{"compound": "CsSbO3", "space_group": "C2/m", "method": "PBE0", "remark": "without LO-TO splitting", "top zone-centre optical mode [cm^-1]": 820}